compound & space group & system & functional & longitudinal speed of sound in a polycrystal [km/s] & transverse speed of sound in a polycrystal [km/s] & elastic Debye temperature [K] \\
\hline
BeCdSSe & P3m1, No. 156 & biaxial ε∥ = -0.75%, (0001) plane & GGA-PBEsol & 4.587 & 2.349 & 287.1 \\